DFT results

According to DFT-PBEsol, the (010) surface of Y5SiSe5 (space group C2/m) (8.5 Å film) has a work function of 3.46 eV.

According to BLYP, the (010) facet of orthorhombic WTiB2 (space group Pmc2_1) (film thickness 9.0 Å) has a work function of 4.18 eV.

According to r²SCAN+rVV10, the (11-20) surface of La2Ni3Ge (space group P-6m2) (6.1 Å film) has a work function of 3.48 eV.

At the DFT (LDA) level, the (10-10) surface of MgSc2N (space group P63/mmc) (8.3 Å film) shows a work function of 3.15 eV.

According to hybrid DFT (HSE06), the (10-10) facet of hexagonal SnIrSc (space group P-62m) (film thickness 13.0 Å) has a work function of 4.20 eV.

At the DFT-PBEsol level, a (100)-oriented film of Au3SbBi2 (film thickness ca. 14 Å, Miller–Bravais indices {11-20} in the hexagonal parent, As substitution at the outermost Bi positions) shows a work function of 4.82 eV.

At the DFT (r2SCAN) level, the (110) surface of Zr2Cu (space group I4/mmm) (6.8 Å film) shows a work function of 3.87 eV.

According to DFT-PBEsol, a (010)-oriented film of SnAg4Au (slab thickness of about 9 Å, surface indexed in the ordered cell) has a work function of 4.42 eV.